{"compound": "ordered AlSb0.625As0.375", "space_group": "R3", "method": "AM05", "enthalpy of formation [eV per atom]": -0.1}
{"compound": "PdPtY2", "space_group": "Fm-3m", "method": "MS2", "enthalpy of formation [eV per atom]": -1.0}
{"compound": "In2GaSb3", "space_group": "P3m1", "method": "DFT-PBEsol", "enthalpy of formation [eV per atom]": -0.1}
{"compound": "Sn2Ge3C5Si2", "space_group": "P1", "method": "SevenNet-0 (machine-learned potential)", "enthalpy of formation [eV per atom]": 0.6}
{"compound": "InPtNb", "space_group": "F-43m", "method": "SCAN", "enthalpy of formation [eV per atom]": -0.7}
{"compound": "Ga2Ir", "space_group": "Fm-3m", "method": "DFT-r2SCAN", "enthalpy of formation [eV per atom]": -0.4}
{"compound": "ordered PtGe0.5Si0.5", "space_group": "Fm-3m", "method": "MACE-MPA-0 (machine-learned potential)", "enthalpy of formation [eV per atom]": -0.2}
{"compound": "MgZn2WO6", "space_group": "R3", "method": "DFT-r2SCAN", "enthalpy of formation [eV per atom]": -2.2}
{"compound": "RbNaTe", "space_group": "F-43m", "method": "DFT (LDA)", "enthalpy of formation [eV per atom]": -0.9}
{"compound": "InB4N4P", "space_group": "R3m", "method": "DFT-r2SCAN", "enthalpy of formation [eV per atom]": -0.2}
{"compound": "BaCaLa2O5", "space_group": "Immm", "method": "MACE-MPA-0 (machine-learned potential)", "enthalpy of formation [eV per atom]": -3.2}
{"compound": "TiCuGe", "space_group": "I4/mmm", "method": "TM", "enthalpy of formation [eV per atom]": -0.6}
{"compound": "NaCsO", "space_group": "P4/nmm", "method": "SevenNet-l3i5+D3(BJ) (machine-learned potential)", "enthalpy of formation [eV per atom]": -1.2}
{"compound": "Rb2MgI2Cl2", "space_group": "I4/mmm", "method": "r²SCAN+D3(BJ)-ATM", "enthalpy of formation [eV per atom]": -1.9}
{"compound": "SnCu2La2", "space_group": "Cmmm", "method": "GAM", "remark": "doubtful: it includes the strain energy of another functional's geometry", "enthalpy of formation [eV per atom]": -0.2}
{"compound": "Sn2GeSi5", "space_group": "R3m", "method": "DFT (LDA)", "remark": "doubtful: it includes the strain energy of another functional's geometry", "enthalpy of formation [eV per atom]": 0.1}
{"compound": "ordered Si0.5Ge0.5", "space_group": "I212121", "method": "PET-OMAD-S (machine-learned potential)", "enthalpy of formation [eV per atom]": 0.0}
{"compound": "NbTl2RbSe4", "space_group": "I-42m", "method": "DFT-PBEsol", "enthalpy of formation [eV per atom]": -0.7}
{"compound": "InSc5N6", "space_group": "P-3m1", "method": "DFT-PBEsol", "enthalpy of formation [eV per atom]": -1.7}
{"compound": "Ge6S2Te3Se", "space_group": "Cm", "method": "DFT (LDA)", "remark": "doubtful: it includes the strain energy of another functional's geometry", "enthalpy of formation [eV per atom]": -0.2}
{"compound": "manganese(II) carbodiimide", "space_group": "P-6m2", "method": "DFT-PBEsol", "enthalpy of formation [eV per atom]": 0.0}
{"compound": "Cu2Pd3W", "space_group": "P4/mmm", "method": "DFT-HSE06", "enthalpy of formation [eV per atom]": -0.1}
{"compound": "Ba2FeLi", "space_group": "R3m", "method": "DFT-PBEsol", "enthalpy of formation [eV per atom]": 0.5}
{"compound": "Mg2Cd2SeS3", "space_group": "P1", "method": "DFT-PBEsol", "enthalpy of formation [eV per atom]": -0.9}